r2SCAN+rVV10 run on SiH2(NHtBu)2 adsorbed on hydroxylated hexagonal La2O3(0001), with 10.0 OH per nm², coverage 0.83 × 10¹⁴ cm⁻², molecular state (remark: one of several forms of this termination; the surface is metastable, as it has a lower form; a bond of the surface opens) finished: largest change in Si-N bond length on adsorption = 0.059 Å, largest change in C-N bond length on adsorption = 0.013 Å